DFT results

| Formula | Space group | Functional | Hole effective mass (harmonic mean over directions) [m0] |
|---|---|---|---|
| Cd3SeTe2 | Imm2 | DFT-PBEsol | 0.136 |